Calculated properties

[a mean-field microkinetic model on r2SCAN+rVV10//rev-vdW-DF2 (worse than guessing on published processes)] Ru(acac)3-based thermal ALD of ruthenium on ruthenium (0001) with Si2H6 as the reactant gas, doses: 10 Pa for 2 s then 100 Pa for 10 s, with 5 s purges, acac: acetylacetonate (remark: this model missed its lab check; the model has no sink for the precursor's carbon, so any that stays limits growth; no growth of Ru, with solid Ru2Si3 favoured; that may be false, as this functional puts deposition too far uphill): net Ru GPC at 100 °C = 0.00 atoms/nm²
[optB88-vdW//rev-vdW-DF2] reaction Mo(CH2CHCH2)(Cp)* → Mo(CH2CHCH2)* + (Cp)* on Mo(110) (remark: the same calculation in rev-vdW-DF2 missed its lab check; close to its periodic image, so may depend on the cell's size; DFT didn't follow the whole path): activation energy from the adsorbed reactant = 0.92 eV
[transition-state theory on HSE06-D3(BJ)//r2SCAN+rVV10] amorphous SiO2 film surface with an areal OH density of 4.1/nm², Mo(CO)6 adsorbed on a full inhibitor layer of (dimethylamino)trimethylsilane (bound by SiMe3(NMe2) + H* → SiC3H9* + C2H7N; 2.8 per nm²), less one molecule per cell,, supercell area of 1.45 nm² (remark: not checked against measurements; one patch of a glass that a learned potential made; the slab has a lower form; with estimated vibrations): Arrhenius Ea for molecular desorption at 250 °C = 0.58 eV, log10 of the rate constant for non-dissociative desorption in s⁻¹ at 150 °C = 9.5, log10 of the rate constant for non-dissociative desorption in s⁻¹ at 250 °C = 10.9, log10 of the rate constant for non-dissociative desorption in s⁻¹ at 350 °C = 11.8
[r2SCAN with half a core hole] low-density a-InGaZnO4 (ρ = 4.75 g/cm³), O atom (neighbours In at 2.07 Å (which has 5 O), Zn at 2.13 Å (5 O), In at 2.22 Å (5 O), In at 2.27 Å (5 O)), pristine structure from quench run 1, 1 eV line broadening, absolute energy scale set by the measured peak of ZnO (remark: such values missed their lab check; a learned potential made the glass): oxygen K-edge photoabsorption onset (defined by σ reaching 0.25 Mb) = 531.12 eV, E_centroid (O K-edge XAS, 528–548 eV) = 538.42 eV, O K-edge XAS peak position (1st of 4 peaks) = 533.1 eV, E_peak (O K-edge XAS, 2nd of 4 peaks) = 538.0 eV, position of the 3rd of 4 oxygen K-edge X-ray absorption peaks = 542.5 eV, location of the 4th of 4 maxima in the O K-edge absorption cross-section = 545.4 eV
[HISS] baddeleyite-type HfO2, tungsten substituting for hafnium, total magnetic moment 0 μB for q = +2 and 1 μB for q = +1 (remark: the host also self-traps holes; such values missed their lab check): vertical emission energy for recombination of a valence band hole with the defect in charge state +1 = 2.15 eV, vertical optical transition energy for hole ionization at q = +2 = 4.14 eV
[DFT-HSE06] diamond cubic Si (Fd-3m), interstitial Re, charge 0, spin 1/2, about D2 symmetry, nucleus: Si with 4 Si at 2.32 to 2.39 Å and 1 Re at 2.45 Å, 2.45 Å from the atom with the most spin, mean of 4 alike (remark: sensitive to the k-mesh): site spin magnetisation (Voronoi-cell integration) = 0.082 electrons, s-projected spin magnetization within the atom's PAW sphere = 0.002 electrons, net p-electron spin within the atom's projector augmented-wave sphere = 0.028 electrons, d-orbital spin population in the atom's PAW sphere = 0.001 electrons
[r2SCAN-D4/SMD//B3LYP-D4] Si-N cleavage reaction in the SiN_x wet etch by aqueous HF (model cluster SiF3-N(SiH3)2), microsolvated by 3 extra waters, 1 mol/L etchant, associative route (remark: this method missed its lab check): ΔG(separated reactants → adduct IM3) at 25 °C = -31.2 kJ/mol, Gibbs free energy change at 25 °C on going from the separated reactants to transition state 4 (breaking of the Si-N bond) = -21.7 kJ/mol, ΔG(separated reactants → product complex) at 25 °C = -41.6 kJ/mol
[DFT-HSE06] N_O in a-In2O3, mean over 4 sites with 3 In around the replaced O (remark: a learned potential made the glass; not checked against measurements, and a related check on crystals missed; the RPA puts such levels lower in energy): Ec − ε(+/-) = 0.21 eV
[RPBE] diffusion of Ag along the Σ9 (221)[1-10] symmetric tilt grain boundary of fcc Cu (remark: the same calculation in r2SCAN missed its lab check; may depend on the cell's width): total activation energy for diffusion along [1-10] = 0.69 eV, activation energy in the easiest direction minus the bulk value = -0.87 eV, activation energy in the easiest direction minus the bulk value, plus the segregation energy = -1.06 eV
[RPBE-D3//r2SCAN+rVV10] HfCl4 on clean amorphous Al2O3, adsorbed without dissociation, 0.90/nm² (remark: not checked against measurements; one small patch, and a learned potential made the glass; at best metastable, as a reacted form is lower in r2SCAN+rVV10): electronic adsorption energy ΔE_ads, exothermic negative = -2.42 eV